Simulation summary

According to r²SCAN+U with independent particles and r²SCAN+U's gap, where absorption reaches 1 per μm, CuO (#142) (remark: by direct transitions alone, 0.20 eV above the indirect gap) has a photon energy at which absorption reaches 1 per μm of 1.82 eV.
According to r²SCAN+rVV10, NaInTe2 (I-42d) has a bulk modulus of 20 GPa.
According to r²SCAN+rVV10, CaGe(BF4)Cl3 (#148) has a volume of 20.6 Å³ per atom.
At the r²SCAN+rVV10 level, BaSrO2(100) surface (#227) shows a surface energy of 0.60 J/m².
According to DFT (r2SCAN), ScMgRuH6 (F-43m) has a net magnetic moment of 0.00 μB per atom.
According to r²SCAN+rVV10, GeSe (#12) has a density of 4.79 g/cm³, an energy above competing phases of 43 meV/atom and a cohesive energy of 3.57 eV/atom. Experimentally, GeSe (Pnma) has a cohesive energy of 642 kJ/mol (heats of formation). Experimentally, GeSe (orthorhombic, Pnma) has a density of 5.529 g/cm³.
According to r²SCAN+U, CaNi3O7 (#148) has a calculated least direct gap of 1.41 eV.
At the strained cells' levels (r²SCAN, without spin-orbit coupling) level, PdBr2 (#58) (temperature: 600, bands: hse06, carriers: electrons, doping: 19) shows an electrons' deformation potential of 0.8 eV.
At the r²SCAN+rVV10 level, CsK2P(0001) surface (#186) shows a surface energy of 0.22 J/m².
According to B3LYP, Cu3TaSe4 (P-43m) has a net magnetic moment of 0.00 μB per atom.
At the DFT (r2SCAN) level, MgCdGe2P4 (#82) shows a bulk modulus of 73 GPa.
At the hybrid DFT (HSE06) level, wurtzite LaN (P63mc) shows a calculated band gap of 2.15 eV.
At the hybrid DFT (HSE06) level, KCaVO4 (#63) shows a net magnetic moment of 0.00 μB per atom.
At the DFT (r2SCAN) level, 2H-LiNbS2 (#194) shows a formation energy of -1.50 eV per atom.
According to AMSET without the carriers' screening of phonons (r²SCAN's bands fitted to HSE06's, with spin-orbit coupling), Cd2NiO4 (C2/m) (temperature: 600, bands: hse06, carriers: holes, doping: 19) has a Seebeck coefficient with 10¹⁹ holes per cm³ at 600 K by AMSET of 515 μV/K, a peak power factor with holes at 600 K by AMSET of 2.1 μW/(cm K²), a peak power factor with holes at 600 K by AMSET along the best axis of 5.3 μW/(cm K²), a ratio of the best axis's peak power factor with holes at 600 K by AMSET to the worst axis's at that doping of 29.6 and a peak figure of merit with holes at 600 K for an assumed lattice of 0.12.
At the HSEsol level, AcAs (#225) shows a calculated least direct gap of 0.58 eV, a density of 7.73 g/cm³ and an energy above competing phases of -396 meV/atom.